First-principles data

## Σ11 (332)[1-10] symmetric tilt grain boundary in CsCl-type RuAl
r²SCAN results
radius of the largest interstitial hole, to the nearest nucleus: 2.01 Å

## asymmetric 44.4° grain boundary (1 -11 5)/(-1 -1 1) (Σ21) in fcc Rh
r²SCAN results
radius of the largest interstitial hole, to the nearest nucleus: 2.14 Å

## Σ7 (321)[-111] symmetric tilt grain boundary in fluorite NiSi2
r²SCAN results
radius of the largest interstitial hole, to the nearest nucleus: 2.37 Å

## asymmetric 61.9° grain boundary (1 -5 5)/(-7 -1 1) (Σ17) in L12 Al3Li
r²SCAN results
radius of the largest interstitial hole, to the nearest nucleus: 2.35 Å

## the Σ29 (520)[001] symmetric tilt grain boundary in bcc Ta
r²SCAN results
radius of the largest interstitial hole, to the nearest nucleus: 2.30 Å

## the Σ77 (645)[11-2] symmetric tilt grain boundary in bcc W
r²SCAN results
radius of the largest interstitial hole, to the nearest nucleus: 2.21 Å

## Σ3 [1-10]((55-7)/(-1-13)) asymmetric tilt GB of fcc Ag
r²SCAN results
remark: may depend on the cell's size
radius of the largest interstitial hole, to the nearest nucleus: 2.21 Å

## Σ25 (710)[001] symmetric tilt grain boundary in rock-salt TiN
r²SCAN results
radius of the largest interstitial hole, to the nearest nucleus: 2.99 Å

## the (33-64)[1-100] symmetric tilt grain boundary in hcp Ru
r²SCAN results
remark: a lower structure may exist; may depend on the cell's size
radius of the largest interstitial hole, to the nearest nucleus: 2.12 Å

## (213) twin boundary in θ-CuAl2
r²SCAN results
remark: may depend on the cell's size
radius of the largest interstitial hole, to the nearest nucleus: 2.19 Å

## Σ37 (610)[001] symmetric tilt grain boundary in fcc Au
r²SCAN results
remark: a lower structure may exist
radius of the largest interstitial hole, to the nearest nucleus: 2.29 Å

## Σ3 [1-10]((55-4)/(-1-18)) asymmetric tilt GB of fcc Cu
r²SCAN results
radius of the largest interstitial hole, to the nearest nucleus: 1.92 Å

## Σ19 (532)[-111] symmetric tilt grain boundary in fcc Ir
r²SCAN results
radius of the largest interstitial hole, to the nearest nucleus: 2.23 Å

## the Σ5 (210)[001] symmetric tilt grain boundary in rutile SnO2
r²SCAN results
remark: may depend on the cell's size
radius of the largest interstitial hole, to the nearest nucleus: 2.26 Å

## MoSi2 (C11b), (321) twin boundary
r²SCAN results
radius of the largest interstitial hole, to the nearest nucleus: 2.29 Å

## the asymmetric 46.4° grain boundary (12 -11 5)/(16 -3 -5) (Σ29) in CsCl-type NiAl
r²SCAN results
radius of the largest interstitial hole, to the nearest nucleus: 2.05 Å

## (40-43) TB in WC-type MoP
r²SCAN results
radius of the largest interstitial hole, to the nearest nucleus: 2.30 Å

## Σ7 (321)[-111] symmetric tilt grain boundary in L12 Al3Sc
r²SCAN results
radius of the largest interstitial hole, to the nearest nucleus: 2.30 Å

## the Σ77 (645)[11-2] symmetric tilt grain boundary in diamond-cubic Si
r²SCAN results
remark: may depend on the cell's size
radius of the largest interstitial hole, to the nearest nucleus: 2.71 Å

## Σ27 (115)[1-10] symmetric tilt grain boundary in rock-salt MgO
r²SCAN results
radius of the largest interstitial hole, to the nearest nucleus: 3.27 Å

## (11-22)/(11-22) symmetric tilt interface with common [1-100] axis between two grains of hcp Zr
r²SCAN results
remark: r2SCAN puts another bulk phase lower; a lower structure may exist; the boundary is a wide layer
radius of the largest interstitial hole, to the nearest nucleus: 2.27 Å

## Σ39 (752)[-111] symmetric tilt grain boundary in bcc Nb
r²SCAN results
radius of the largest interstitial hole, to the nearest nucleus: 2.06 Å

## C11b-phase WSi2 bicrystal boundary of symmetric tilt type, with grain boundary plane (116) and rotation axis [1-10]
r²SCAN results
radius of the largest interstitial hole, to the nearest nucleus: 1.92 Å

## m-ZrO2 (011) twin boundary
r²SCAN results
remark: may depend on the cell's size
radius of the largest interstitial hole, to the nearest nucleus: 2.17 Å

## asymmetric 35.4° grain boundary (1 -4 1)/(-11 -4 5) (Σ27) in bcc Mo
r²SCAN results
radius of the largest interstitial hole, to the nearest nucleus: 2.30 Å

## the Σ27 (115)[1-10] symmetric tilt grain boundary in CsCl-type IrAl
r²SCAN results
radius of the largest interstitial hole, to the nearest nucleus: 2.13 Å

## the asymmetric 82° grain boundary (-1 3 -2)/(-1 0 1) in C54 TiSi2, with a the shortest axis and c the longest
r²SCAN results
remark: a lower structure may exist
radius of the largest interstitial hole, to the nearest nucleus: 2.03 Å

## the Σ7 (321) twin boundary in B20 CoSi
r²SCAN results
remark: r2SCAN probably overstates its magnetism
radius of the largest interstitial hole, to the nearest nucleus: 1.92 Å

## Σ29 (423)[11-2] symmetric tilt grain boundary in diamond-cubic Ge
r²SCAN results
remark: a lower structure may exist; may depend on the cell's size
radius of the largest interstitial hole, to the nearest nucleus: 2.94 Å

## Σ3 (110)/(114)[1-10] asymmetric tilt grain boundary in fluorite CoSi2
r²SCAN results
remark: may include another fault beside the boundary; a lower structure may exist; may depend on the cell's size
radius of the largest interstitial hole, to the nearest nucleus: 2.34 Å

## the Σ5 (430)/(100)[001] asymmetric tilt grain boundary in fcc Al
r²SCAN results
radius of the largest interstitial hole, to the nearest nucleus: 2.30 Å

## Σ51 (117)[1-10] symmetric tilt grain boundary in rock-salt HfN
r²SCAN results
remark: may depend on the cell's size
radius of the largest interstitial hole, to the nearest nucleus: 2.31 Å